the study of a defect in DD-RSH-CAM (with r2SCAN's lattice and size correction) predicts that zinc at the indium position (Zn_In) in InS (space group Pnnm) has a donor ionisation energy EC − ED calculated with DD-RSH-CAM of 1.62 eV, a DD-RSH-CAM acceptor transition level of the defect relative to the valence band maximum of 0.79 eV and a DD-RSH-CAM energy separation between the deepest defect level and the nearer of the VBM and CBM of 0.79 eV.